With DFT-HSE06, we obtain for O-deficient site (V_O) with 2 H added, close to the monoclinic HfO2(001)/a-SiO2 interface (5.9 Å into the monoclinic HfO2 from interface 1) (remark: one site in one model; its depth differs with its charge; not checked against measurements) an Eb relative to 2 free H atoms (positive if bound), at fixed charge q = +2 of 6.10 eV, an Eb relative to 2 free H atoms (positive if bound), at fixed charge q = +1 of 4.52 eV, an Eb relative to 2 free H atoms (positive if bound), at fixed charge q = 0 of 5.48 eV, an Eb relative to 2 free H atoms (positive if bound), at fixed charge q = -1 of 5.50 eV, an Eb relative to 2 free H atoms (positive if bound), at fixed charge q = -2 of 5.93 eV and a binding energy (positive if bound) relative to 2 free H atoms (Fermi level at mid-gap of monoclinic HfO2) of 6.10 eV.